First-principles data

[PBEsol] Ti2PtSi2 (#71): D(E) averaged from about 0.2 eV below to about 0.2 eV above E_F = 0.684 states/eV per atom, Voigt–Reuss–Hill shear modulus = 96.38 GPa, Hill Young's modulus E_H = 245.2 GPa, unscreened plasma energy averaged over polarisation directions = 3.701 eV, product of resistivity and electron mean free path, averaged over directions = 12.71 10⁻¹⁶ Ω m², ν_H = 0.272
[MACE-MPA-0 (machine-learned potential)] CaPdAl6 (#123), -0.8% biaxial strain in the (001) plane: volume per atom = 19.3 A^3/atom
[PBEsol] WVS3Se (#156): D(E) averaged from about 0.2 eV below to about 0.2 eV above E_F = 0.339 states/eV per atom, spin polarization near E_F = -45.62 %, highest spin magnetic moment among all atomic sites = 0.897 μ_B
[optB88-vdW] ScGe2SbS5 (#8) (remark: without LO-TO splitting): highest optical phonon frequency at Γ = 284 cm^-1
[PBEsol] W2S3O3 (C2/m): E_form = -1.10 eV atom⁻¹
[r2SCAN+rVV10] LaHgSbO (#129): D(E) averaged from about 0.2 eV below to about 0.2 eV above E_F = 0.062 states/eV per atom
[BLYP] Ba2La2NaAgS6 (#38) (remark: doubtful: it includes the strain energy of another functional's geometry): ΔH_mix relative to BaLaAgS3 (Cmcm) and BaLaNaS3 (Cmcm) = -0.720 meV atom⁻¹
[PBEsol] VRu2 (#71), -0.8% biaxial strain in the (100) plane: volume per atom = 13.2 A^3/atom
[GW (G0W0 from HSE06)] Ga3BP4 (#160), +2% uniaxial strain along [0001], other dimensions held: computed minimum direct band gap = 1.871 eV
[MS0] Pb2HfTiO6 (#44): E_form = -2.49 eV atom⁻¹
[r²SCAN] Rb2MgCdF6 (Fm-3m), +0.75% biaxial strain in the (001) plane: static ε_r = 7.2
[GW (G0W0 from r2SCAN)] CsInW2O8 (P-3m1): computed E_gap = 6.92 eV
[PET-MAD-S 1.6 (machine-learned potential)] V2Ru3In (#123): C44 = 69.85 GPa, ν_H = 0.322, speed of sound (longitudinal, polycrystalline) = 5.315 km/s, polycrystalline shear wave velocity = 2.723 km/s, θ_D^el = 371.2 K
[r²SCAN] NaLiBaSnO4 (#82): m_e* = 0.43 m₀
[r²SCAN] Ti4GaSiN2 (#187): E_form = -1.32 eV atom⁻¹
[PET-OMat-S (machine-learned potential)] Rb4KH5 (#166): lowest zone-center optical phonon frequency (negative if imaginary) = 32.09 cm^-1
[B3PW91] GeInSbSe (#156), on the lattice of GeGaSbSe: computed E_gap = 0.98 eV
[PBEsol] Ge4Sn2S4TeSe (#8), -1.5% biaxial strain in the (001) plane, other dimensions held: nearest-neighbor distance averaged over all atoms = 2.656 Å, smallest first-neighbour distance of germanium = 2.567 Å, maximum distance from Ge to its first-shell neighbors = 2.945 Å
[PBEsol] La2LuY3Bi6 (#12): bulk elastic modulus = 57 GPa
[TASK] CuI (#67): computed minimum direct band gap = 2.384 eV [expt.: CuI (F-43m): band gap = 3.0 eV (approximate)]
[PBEsol] Ba3RaPd2O6 (#5): E_form = -2.01 eV atom⁻¹
[PBEsol] GaAlBiSb (#9): volume per atom = 30.3 A^3/atom
[WC] BaSrMgB2S6 (#8): m_e* = 0.72 m₀
[r²SCAN] Ca2Au3Si (#166), on the lattice of Ca2Pd3Si: lowest zone-center optical phonon frequency (negative if imaginary) = 45.99 cm^-1
[HSE06] Ba3SrNb2O9 (P-3m1), +2.4% biaxial strain in the (0001) plane: computed minimum direct band gap = 4.291 eV
[GW (G0W0 from HSE06)] Rb2NaScCl6 (Fm-3m): computed minimum direct band gap = 7.878 eV, optical transition energy (median) = 14.30 eV
[r²SCAN] TaNi (#129), +1.5% biaxial strain in the (001) plane: ε_⊥ (normal to the (001) plane) = -1.485 %
[r²SCAN] MgTiAuCu (#216), on the lattice of MgTiAuAg: nearest-neighbor distance averaged over all atoms = 2.813 Å, Cu-site bond length averaged over the 8 nearest neighbours = 2.813 Å
[PBEsol] Ni2Ge3O8 (#12): net spin moment = 0.31 μ_B/atom
[r²SCAN] ScRhNiCu (#216): theoretical density = 8.146 g/cm3, nearest-neighbor distance averaged over all atoms = 2.615 Å, unit cell dimension a = 6.039 Å, Cu-site bond length averaged over the 8 nearest neighbours = 2.615 Å
[MACE-MPA-0 (machine-learned potential)] Sc4NSe3 (Cmmm): bulk elastic modulus = 92 GPa
[PET-OMat-S (machine-learned potential)] Ba2MnZn2As2O2 (#139), +1% biaxial strain in the (001) plane, other dimensions held: lowest zone-center optical phonon frequency (negative if imaginary) = 47.93 cm^-1